First-principles data

We ran Tersoff (force field) on wurtzite Si₀.₅Ge₀.₅ (biaxially strained by +2.4% in the (0001) plane) and found that its average volume per atom is 22.1 Å³/atom. When ordered Ge₀.₂₅Si₀.₇₅ (space group R3m, #160) (biaxially strained by -0.75% in the (0001) plane) is calculated with DFT-LDA, the strain energy is 1.564 meV atom⁻¹ and the direction-averaged in-plane stress σip (positive for tension) is -1.684 GPa. We ran HSE06@PBE on an ultrathin sheet of Sn₂ZrSe₆ and found that its electron affinity is 5.18 eV. We ran CHGNet 0.3.0 (machine-learned potential) on an ultrathin sheet of MoSe₂ (under an in-plane biaxial strain of -1%) (remark: without LO-TO splitting) and found that its highest phonon wavenumber at q = 0 (without LO–TO splitting) is 304 cm-1.